Simulation summary

Task: estimate the rev-vdW-DF2 result for the saddle-point geometry for O migrating into the stepped Ir(211) surface (the most weakly bound atom of an adsorbed layer of 5.5 O atoms/nm² (4 per cell), with the others left on the surface, between its most stable site up to 2.15 Å deep and that 2.15 to 4.3 Å deep).
Answer: height of O relative to the top atomic plane of the clean surface -3.00 Å, minimum O–Ir interatomic distance 1.92 Å, shortest distance from this oxygen atom to another oxygen atom of the layer 4.68 Å and partial charge on O from Bader analysis -0.85 e

Q: What does rev-vdW-DF2 give for O at a subsurface interstitial site of W(110) (the most weakly bound atom of an adsorbed layer of 5.3 O atoms/nm² (3 per cell), with the others left on the surface, most stable site 2.15 to 4.3 Å deep) (remark: not fully relaxed)?
A: The height of O relative to the top atomic plane of the clean surface is -3.71 Å, the minimum O–W interatomic distance is 1.97 Å, the shortest distance from this oxygen atom to another oxygen atom of the layer is 5.73 Å and the partial charge on O from Bader analysis is -1.24 e.

Task: estimate the rev-vdW-DF2 result for atomic oxygen occupying a subsurface interstice of aluminum/ruthenium-terminated RuAl(110) (the most weakly bound atom of an adsorbed layer of 10.5 O atoms/nm² (8 per cell), with the others left on the surface, most stable site up to 2.15 Å deep).
Answer: height of O relative to the top atomic plane of the clean surface -0.58 Å, minimum O–Al interatomic distance 1.95 Å, minimum O–Ru interatomic distance 2.07 Å, shortest distance from this oxygen atom to another oxygen atom of the layer 2.64 Å and partial charge on O from Bader analysis -1.28 e